Simulation summary

compound	space group	case	method	result
Ni2Zr4N	Fd-3m, #227	-	DFT (r2SCAN)	D_calc 7.29 g/cc; formation energy with respect to competing phases 37 meV per atom; atomisation energy per atom 6.11 eV/atom; electronic DOS g(EF) 0.63 per eV per atom
Al2Ni	Fm-3m, #225	(331) surface, non-spin-polarized	DFT (r2SCAN)	surface energy per unit area 1.67 J m⁻²
Mn7F16	C2/m	-	hybrid DFT (HSE06)	calculated Eg 1.22 eV
BiInS3	Pnma	temperature: 600, bands: hse06, carriers: electrons, doping: 19	AMSET without the carriers' screening of phonons (r²SCAN's bands fitted to HSE06's, with spin-orbit coupling)	AMSET-calculated electron mobility μe at 600 K 11 cm²/Vs; AMSET-calculated n-type mobility at 600 K along the axis with the second-highest mobility 8 cm²/Vs; relative contribution of polar optical phonons to electron scattering in the pure crystal at 600 K 98 %; 1/τ_POP (electrons, pure crystal, 600 K) 263.0 per ps; electron mobility at n = 10¹⁹ cm⁻³ and 600 K (AMSET) 10 cm²/Vs; electrical conductivity σ calculated with AMSET for 10¹⁹ cm⁻³ electron doping at 600 K 16 S/cm
CoMnTe	F-43m	-	DFT (r2SCAN)	bulk modulus B0 116 GPa
olivine-type ScLiGeO4	-	-	r²SCAN+U	D_calc 3.95 g/cc; formation energy with respect to competing phases 5 meV per atom
BiLuO3	R3c, #161	-	DFT (r2SCAN)	lattice thermal conductivity along the most conductive direction at room temperature (BTE, r2SCAN) 3.50 W/mK
GaLaBaO4	P212121, #19	-	DFT (r2SCAN)	r2SCAN-BTE κl ∥ a at room temperature 2.07 W/mK; b-axis κl at room temperature obtained by solving the BTE with the r²SCAN functional 1.98 W/mK; κL along c at room temperature (r2SCAN-BTE) 2.07 W/mK; phonon mean free path at 50% cumulative lattice thermal conductivity at room temperature (BTE, r2SCAN) 24.4 nm; Tr(κL)/3 of the isotopically pure material at room temperature (BTE, r2SCAN functional) 2.05 W/mK; proportion of heat-carrying phonon scattering due to four-phonon interactions in an r2SCAN BTE calculation at room temperature 7.0 %